We ran r2SCAN+D3(BJ) on a neutral Ga-on-Se antisite (site 1 of 3) in InGa3Se3S (R3m) (32-atom cell) and found that its average displacement of first-nearest-neighbor atoms away from the defect site is 0.098 Å and its largest atomic shift in the host crystal is 0.139 Å.

We ran r2SCAN meta-GGA on neutral Hf_Nb in C7HfNb2Ta4 (P-1, #2) (cell size N_atoms = 28) and found that its average displacement of first-nearest-neighbor atoms away from the defect site is 0.014 Å and its largest atomic shift in the host crystal is 0.022 Å.

When a neutral O vacancy (next to 6 Zn) in MgZn2O3 (P-3m1) (24-atom cell) is calculated with r2SCAN meta-GGA, the average displacement of first-nearest-neighbor atoms away from the defect site is -0.075 Å and the largest atomic shift in the host crystal is 0.440 Å.

When a neutral Cd vacancy (site 4 of 6) in Cd6S4SeTe (P3m1) (36-atom cell) is calculated with r2SCAN meta-GGA, the average displacement of first-nearest-neighbor atoms away from the defect site is -0.183 Å and the largest atomic shift in the host crystal is 0.256 Å.

We ran r2SCAN meta-GGA on a neutral Pd vacancy in La3PdGe3 (Imm2) (35-atom cell) and found that its average displacement of first-nearest-neighbor atoms away from the defect site is -0.048 Å and its largest atomic shift in the host crystal is 0.123 Å.

When neutral C_Si (site 2 of 3) in C5NbSi3W (P3m1, #156) (cell size N_atoms = 40) is calculated with r2SCAN meta-GGA, the average displacement of first-nearest-neighbor atoms away from the defect site is -0.174 Å and the largest atomic shift in the host crystal is 0.200 Å.

When a neutral Cu vacancy in BaMgCu (P4/nmm) (24-atom cell) is calculated with r2SCAN meta-GGA, the average displacement of first-nearest-neighbor atoms away from the defect site is 0.044 Å and the largest atomic shift in the host crystal is 0.075 Å.

When neutral V_Mg in Mg2RhSi (P6_3/mmc, #194) (cell size N_atoms = 32) is calculated with r2SCAN meta-GGA, the average displacement of first-nearest-neighbor atoms away from the defect site is -0.166 Å and the largest atomic shift in the host crystal is 0.541 Å.